DFT results

P3Se2S2 [C2/m] by GGA-PBEsol => volume 20.8 Å³ per atom
Mn6GaGe (manganese gallium germanide) [P4/mmm, no. 123], biaxially strained by +2% in the (100) plane by r²SCAN => volume 13.6 Å³ per atom
Co5In2Ni intermetallic [R3m, no. 160] by GGA-PBEsol => volume 13.1 Å³ per atom
LuOPV [Pmma, no. 51], biaxially strained by +1% in the (100) plane by HSEsol => volume 16.9 Å³ per atom